a-Rh80C20, melt-quenched; DFT-PBEsol (remark: some light atoms bonded to each other; not fully relaxed; a learned potential made the glass); typical C–C nearest-neighbor distance 3.16 Å; typical interatomic distance from carbon to the closest rhodium 1.96 Å; typical Rh–Rh nearest-neighbor distance 2.59 Å
CoSi (space group P213), randomly placed C atoms on Si sites, 3.1 per 100 lattice sites, or 6% of the Si sites; DFT-PBEsol; typical C–C nearest-neighbor distance 3.61 Å; typical distance d(C–Si) to the closest Si atom 2.58 Å; typical distance d(C–Co) to the closest Co atom 1.96 Å; typical Si–Si nearest-neighbor distance 2.68 Å; typical distance d(Si–Co) to the closest Co atom 2.28 Å; typical Co–Co nearest-neighbor distance 2.66 Å
tantalum carbide (TaC) (space group No. 225), random distribution of carbon vacancies, 12.0 per 100 lattice sites, or 24% of the C sites; DFT-PBEsol; typical C–C nearest-neighbor distance 3.08 Å; typical distance d(C–Ta) to the closest Ta atom 2.15 Å; typical Ta–Ta nearest-neighbor distance 3.05 Å
tantalum nitride (TaN) (space group No. 225), randomly distributed substitutional C on N sites, 2.9 per 100 lattice sites, or 6% of the N sites; DFT-PBEsol (remark: the perfect host distorts too); typical C–C nearest-neighbor distance 3.95 Å; typical distance d(C–N) to the closest N atom 2.95 Å; typical distance d(C–Ta) to the closest Ta atom 2.15 Å; typical N–N nearest-neighbor distance 2.88 Å; typical distance d(N–Ta) to the closest Ta atom 2.18 Å; typical Ta–Ta nearest-neighbor distance 2.86 Å